{"compound": "monoclinic Ba2InSe4", "space_group": "P2_1/m, no. 11", "method": "PBEsol", "average DOS within approximately ±0.4 eV of the Fermi level [states/eV per atom]": 0.079}
{"compound": "orthorhombic Ti4O", "space_group": "Pmmm, no. 47", "system": "neutral V_O (site 1 of 3), 30-atom cell", "method": "r2SCAN", "remark": "doubtful: the average over energy may be far from the value at the Fermi level itself, and can even change the other way", "average DOS within approximately ±0.4 eV of the Fermi level [states/eV per atom]": 0.710}
{"compound": "tetragonal BaYMn4P4", "space_group": "P4/mmm, no. 123", "system": "neutral V_P (4-fold site), 40-atom cell", "method": "HSE06", "average DOS within approximately ±0.4 eV of the Fermi level [states/eV per atom]": 0.361, "spin polarization around the Fermi energy [%]": -24.01, "total spin moment per cell [μB]": 57.84, "highest spin moment of any atom [μB]": 3.815}
{"compound": "trigonal Mg3PdGa2Al3", "space_group": "P31m, no. 157", "system": "neutral V_Mg, 27-atom cell", "method": "HSE12", "average DOS within approximately ±0.4 eV of the Fermi level [states/eV per atom]": 0.272}
{"compound": "tetragonal CuO (copper monoxide)", "space_group": "P4_2/mmc, no. 131", "system": "Ge_O, 25% Ge", "method": "vdW-DF3-opt1", "average DOS within approximately ±0.4 eV of the Fermi level [states/eV per atom]": 0.138}
{"compound": "LaZrNi4Ga2", "space_group": "P-6m2", "method": "LDA", "average DOS within approximately ±0.4 eV of the Fermi level [states/eV per atom]": 0.710}
{"compound": "orthorhombic ZrNb2P", "space_group": "Cmcm, no. 63", "method": "PBEsol", "average DOS within approximately ±0.4 eV of the Fermi level [states/eV per atom]": 0.550}
{"compound": "WPt2", "space_group": "Immm", "method": "PBEsol", "average DOS within approximately ±0.4 eV of the Fermi level [states/eV per atom]": 0.508}
{"compound": "AuBiOS", "space_group": "Cmme", "system": "N substituting for O, 25% N", "method": "r2SCAN", "average DOS within approximately ±0.4 eV of the Fermi level [states/eV per atom]": 0.207}
{"compound": "La2Zn3GaGe4", "space_group": "P-4m2", "system": "neutral Ga-on-Ge antisite (site 2 of 3), 30-atom cell", "method": "WC", "average DOS within approximately ±0.4 eV of the Fermi level [states/eV per atom]": 0.337}
{"compound": "cubic Ni12Zn3Ge", "space_group": "Im-3m, no. 229", "method": "BEEF-vdW", "average DOS within approximately ±0.4 eV of the Fermi level [states/eV per atom]": 1.051, "spin polarization around the Fermi energy [%]": -35.74, "highest spin moment of any atom [μB]": 0.361}
{"compound": "tetragonal BaIrRhP2", "space_group": "I-4m2, no. 119", "system": "neutral V_Ir, 25-atom cell", "method": "PBEsol", "average DOS within approximately ±0.4 eV of the Fermi level [states/eV per atom]": 0.532}
{"compound": "A15 Nb3Pt", "space_group": "Pm-3n", "system": "Si substituting for Pt, 1 in 8", "method": "optB88-vdW", "average DOS within approximately ±0.4 eV of the Fermi level [states/eV per atom]": 0.984}
{"compound": "tetragonal YRhAu2", "space_group": "P4/mmm, no. 123", "system": "Sr_Y, 1 in 8", "method": "PBEsol", "remark": "doubtful", "average DOS within approximately ±0.4 eV of the Fermi level [states/eV per atom]": 0.146}
{"compound": "Hf2TiMo3N6", "space_group": "P1", "system": "neutral Hf vacancy (site 2 of 2), 36-atom cell", "method": "PBEsol", "average DOS within approximately ±0.4 eV of the Fermi level [states/eV per atom]": 0.368}
{"compound": "monoclinic TiNbS4", "space_group": "P2/m, no. 10", "method": "r²SCAN+D3(BJ)", "average DOS within approximately ±0.4 eV of the Fermi level [states/eV per atom]": 0.441, "alloy formation enthalpy from the P-3m1 parent compounds TiS2 and NbS2 [meV per atom]": 3.232}
{"compound": "orthorhombic Sc2ZrNi4Si4", "space_group": "Immm, no. 71", "method": "HSE06", "average DOS within approximately ±0.4 eV of the Fermi level [states/eV per atom]": 0.349}
{"compound": "triclinic La5B2N4O2", "space_group": "P-1, no. 2", "system": "F_O, 1 in 4", "method": "vdW-DF-C09", "average DOS within approximately ±0.4 eV of the Fermi level [states/eV per atom]": 0.264}
{"compound": "rhombohedral CsTcCl6", "space_group": "R-3m, no. 166", "system": "neutral Tc_i, 32-atom cell", "method": "LDA", "average DOS within approximately ±0.4 eV of the Fermi level [states/eV per atom]": 0.984}
{"compound": "orthorhombic Y2IrNiZn", "space_group": "Imm2, no. 44", "method": "r2SCAN", "average DOS within approximately ±0.4 eV of the Fermi level [states/eV per atom]": 0.587}
{"compound": "hexagonal Sr4Zn2AlSi5", "space_group": "P-6m2, no. 187", "method": "HISS", "average DOS within approximately ±0.4 eV of the Fermi level [states/eV per atom]": 0.289}
{"compound": "Au6Ag15Zn10Ni2", "space_group": "Cm", "system": "close pair", "method": "HSE06", "average DOS within approximately ±0.4 eV of the Fermi level [states/eV per atom]": 0.259}
{"compound": "hexagonal Zr5Sb3", "space_group": "P6_3/mcm, no. 193", "system": "neutral Sb_Zr (5-fold site), 48-atom cell", "method": "AM05", "average DOS within approximately ±0.4 eV of the Fermi level [states/eV per atom]": 0.727}
{"compound": "InBi", "space_group": "P4/nmm", "system": "S substituting for Bi, 1 in 16", "method": "HSEsol", "average DOS within approximately ±0.4 eV of the Fermi level [states/eV per atom]": 0.237}
{"compound": "Ti8C4N3O", "space_group": "R-3m", "system": "neutral Ti vacancy (next to 3 C, 2 N and 1 O), 32-atom cell", "method": "r2SCAN", "average DOS within approximately ±0.4 eV of the Fermi level [states/eV per atom]": 0.272}
{"compound": "A15 niobium-three-tin", "space_group": "Pm-3n, no. 223", "method": "r2SCAN", "average DOS within approximately ±0.4 eV of the Fermi level [states/eV per atom]": 1.083}
{"compound": "monoclinic Au4SiSb11Se12", "space_group": "Cm, no. 8", "method": "PBEsol", "average DOS within approximately ±0.4 eV of the Fermi level [states/eV per atom]": 0.345}
{"compound": "monoclinic TiNb5", "space_group": "C2/m, no. 12", "system": "W_Ti, 1 in 4", "method": "HSEsol", "average DOS within approximately ±0.4 eV of the Fermi level [states/eV per atom]": 1.153}
{"compound": "orthorhombic La3Cu4P4", "space_group": "Immm, no. 71", "system": "neutral V_P (5-fold site), 33-atom cell", "method": "HISS", "average DOS within approximately ±0.4 eV of the Fermi level [states/eV per atom]": 0.309}
{"compound": "Cs4CaF5", "space_group": "I4/m", "method": "PBEsol", "average DOS within approximately ±0.4 eV of the Fermi level [states/eV per atom]": 0.154}
{"compound": "rhombohedral Ta2V3Ni", "space_group": "R-3m, no. 166", "method": "HSE06", "average DOS within approximately ±0.4 eV of the Fermi level [states/eV per atom]": 0.804}
{"compound": "monoclinic Co2SnGe", "space_group": "P2_1/c, no. 14", "method": "r2SCAN", "average DOS within approximately ±0.4 eV of the Fermi level [states/eV per atom]": 0.762, "G_Hill [GPa]": 64.59, "aggregate Young's modulus Y (VRH) [GPa]": 168.6, "Poisson's ratio (Voigt–Reuss–Hill average)": 0.305, "isotropic aggregate VP [km/s]": 5.109, "isotropic aggregate VS [km/s]": 2.707}